According to RPBE//r²SCAN+rVV10, the etch step HCl(g) → Cl (on 1 Ti) + H (on 1 O), with the surface's Ti-F formed (HCl splitting its H-Cl bond, starting over Ti and O) on fluorinated anatase TiO2(001) (F_term = 4.7 nm⁻²) (surface unit cell of 1.28 nm²) (remark: not checked against measurements; other bonds change too) has a relative energy of the most energetically favourable product found for the same dissociation (separated reactants taken as zero, bonding possibly unlike that in the equation) of 0.08 eV. According to r²SCAN+rVV10, the reaction Si-H + NH3 → Si-NH2 + H2 of one molecule with one Si-H bond in silicon-rich amorphous SiN:H network in which H makes up 13% of the atoms (Si52N56H16 cell) (at one 1.49 Å bond picked for a low transition state, with the attacked Si bonded to 2 H and 2 N, and the leaving H to 1 Si, in the product) (remark: the glass is a bond-switching model) has a net Bader charge of the silicon atom under attack of 3.02 e and a net Bader charge on the reacting molecule's N of -1.67 e. At the PBEsol level, the band of the symmetric C-H stretch of CH3 bonded to Ge (one mode per cell) at the reacting site after the step GeH3CH3(g) → GeH2CH3* + H* (at the two atoms of one dimer (bare Si and bare Si)) on bare Si(001)-2×1 (2.4 nm² supercell) (remark: not checked against measurements; the product may have lower forms; rough, from few k-points) shows an in-plane infrared intensity Ix + Iy per cell of 5.3 km/mol. According to DD-r²SCAN, a N–N defect pair (N_O–N_O) in cuprite Cu2O (most stable configuration of each charge state) (remark: the spin is unsure; not checked against measurements) has a trap level Et − Ev (+/0) of 0.11 eV, a linear pressure coefficient of ε(+1/0) − E_VBM of -1 meV/GPa and a ∂(E_CBM − ε(+1/0))/∂P of 21 meV/GPa. At the DD-r²SCAN level, a Li–vacancy defect pair (Li_Be–V_O) in wurtzite BeO (most stable configuration of each charge state) (remark: not checked against measurements) shows a lowest principal value of the elastic dipole tensor for q = -1, EF = E_VBM (positive = expansive) of -1.8 eV, an intermediate principal value of the elastic dipole tensor (positive = expansive) for charge state -1, Fermi level at the VBM of 5.6 eV and a highest elastic dipole principal value for the defect with charge -1, Fermi level at the top of the valence band (expansion positive) of 7.0 eV. According to CCSD(T)//ωB97X-D3(BJ), the gas-phase ligand exchange SnH2Cl2 + SiH4 → SnH3Cl + SiH3Cl (remark: not checked against measurements) has a reaction enthalpy ΔHr (298 K) of -0.3 kJ/mol. At the r²SCAN ΔSCF on r²SCAN+rVV10 geometries level, a C atom (in C5H7O2; bonded to O and 2 C; one of 2 alike) of reacted acetylacetone (enol) (split into C5H7O2 (on Zn) and H (on O)) on hydroxylated ZnO(10-10) surface of wurtzite with 3.0 terminal OH, 3.0 bridging OH and 3.0 H2O molecules per nm² (surface coverage 0.75 nm⁻²) (remark: not checked against measurements; other products may be lower) shows an initial-state part of the C 1s shift (relative to C bonded to O and 2 C in gaseous Hacac, C-O 1.25 Å, C-C 1.43 to 1.50 Å) of 0.08 eV. According to r2SCAN, a Ta–vacancy defect pair (Ta_Hf–V_Zr) in ordered Hf0.5Zr0.5O2 [Pc, monoclinic] (polar orthorhombic, layer-by-layer Hf/Zr ordering on (001), defect charge -3) (remark: such values missed their lab check, which had only other elements) has an initial-state Zr 3d BE shift vs. pristine bulk (one atom, 3.0 Å from defect center) of -0.61 eV, an initial-state Zr 3d BE shift vs. pristine bulk (one atom, 3.3 Å from defect center) of -0.72 eV, an initial-state Hf 4f BE shift vs. pristine bulk (one atom, 3.8 Å from defect center) of -0.49 eV and an initial-state Hf 4f BE shift vs. pristine bulk (one atom, 4.7 Å from defect center) of -0.57 eV.